Simulation summary

Compound  Symmetry  System  Theory  Remark  Result  experiment
Ag3F8  P21/c  -  HSE  -  calculated band gap 2.49 eV  -
Pt5Ba  P6/mmm  (30-31) surface plane  r²SCAN  -  work function 4.18 eV  -
Hf2GeN  P63/mmc  compare: mixture  LDA against the same mixture relaxed again  -  energy in LDA above the mixture of its competing phases 75 meV per atom  -
Zn2Sr  Imma  (011) surface plane  r²SCAN  -  adsorption energy of whole CH4 in r2SCAN -0.13 eV  -
UCs2O4  I4/mmm  -  r2SCAN (on a learned potential's structures, which DFT didn't relax again where its forces were small, with any size correction from that potential's own relaxations)  here with no correction for the supercell's size  migration barrier for O by vacancies along the easiest path 0.76 eV  -
In8Ba8O19  Cm  -  HSE06 with spin-orbit coupling where it matters, over all directions  -  mean electron mass 0.53 m_e  -
Ce4Ni3Ga  Pmm2  -  r²SCAN  the magnetic order is undecided  largest atomic moment 0.91 μB; magnetisation 0.28 T; size of the spin polarisation at Fermi level 60 %; lead of parallel spins over the best other order 0.0 meV per magnetic atom  -
NbPr2NaO6  P21/c  -  HSE  4f levels left out  calculated band gap 5.11 eV  -
Zn12Mg11BaSe24  Pm  -  HSEsol  -  calculated band gap 2.76 eV  -
Cu2GeSe2S  Cmc21  -  an optimally tuned hybrid with spin-orbit coupling  -  calculated band gap 1.28 eV  -
GaCuBa  P-6m2  (10-11) surface plane  r²SCAN  -  adsorption energy of whole NH3 in r2SCAN -0.58 eV  -
Au2Pd8Y  C2/m  -  r²SCAN  -  bulk modulus 158 GPa  -
CaAl4O7  C2/c  -  DD-r2SCANH  -  calculated band gap 8.02 eV  -
TiCa6O8  Fm-3m  (100) surface plane  G₀W₀@r2SCAN, with the vacuum from r2SCAN  from the mean of two faces 0.4 eV apart  ionisation energy by G0W0 6.13 eV; electron affinity by G0W0 0.06 eV  -
Co2GdSi2  I4/mmm  -  r²SCAN  -  largest atomic moment 7.11 μB; magnetisation 0.00 T; size of the spin polarisation at Fermi level 0.00 %; lead of parallel spins over the best other order -32 meV per magnetic atom  -
ZnCaSi3O8  P-1  -  r²SCAN  -  density 3.13 g/cm³; energy above competing phases 4 meV/atom; cohesive energy 6.01 eV/atom  -
In5La3O12  Ia-3d  -  the study of doping limits (r2SCAN, against HSE06's band edges)  -  p-type doping limit above the valence-band top 1.05 eV  -
Ti2CuSb3  P-4m2  (001) surface  r²SCAN  -  work function 4.52 eV  -
cubic ZnTe  -  point defect Vac_Te[0], Te-rich limit  r2SCAN+rVV10  -  defect formation energy 3.56 eV  -
BeHg17Mg18S36  C2  -  r²SCAN  -  bulk modulus 59 GPa  -
CoNi15Si8O32  C2/m  -  r2SCAN+U  -  shear modulus 109 GPa; Young's modulus 281 GPa  -
Ru5Hf4Dy  R-3m  -  r²SCAN  -  shear modulus 95 GPa; Young's modulus 243 GPa  -
RbNa2Bi  Pmmn  interstitial Ga  the study of a defect (r2SCAN+rVV10, against HSE06's band edges)  -  defect's formation energy in mid-gap, under the growth that favours it 0.84 eV; interstitial's formation energy in mid-gap, from its element 0.69 eV  -
BaGa2GeS6  P1  -  r2SCAN+rVV10  -  density 3.90 g/cm³; energy above competing phases -20 meV/atom; cohesive energy 4.21 eV/atom  BaGa2GeS6 (trigonal, R3): density = 3.902 g/cm³ (calculated from lattice parameters, X-ray)
V12La11O36  P1  -  r2SCAN+U  -  net moment 0.00 μB/atom  -
Pt8Ba8Te8SO47  P1  -  r2SCANh  -  calculated band gap 3.33 eV  -
LaTlTe4  P4/nbm  -  r2SCAN+rVV10  -  volume 34.8 Å³/atom  -
Ni12Y2Si7  P-6  (10-10) surface plane  the study of adsorption in HSE06+D4 (starting from r2SCAN's structures)  -  adsorption energy of H by HSE06+D4 -0.98 eV  -
MnNi7O16  P-3m1  -  r2SCAN+U+rVV10  -  energy of formation -0.80 eV/atom  -
AlGa2InO6  C2/c  -  r2SCAN+rVV10  -  shear modulus 79 GPa; Young's modulus 207 GPa  -
SnZn2SiP4  I-4  (101) surface plane  r2SCAN+rVV10  may be polar  surface energy 1.20 J/m2  -
Bi2GeTe4  R-3m  -  r2SCAN+rVV10  -  shear modulus 22 GPa; Young's modulus 54 GPa  -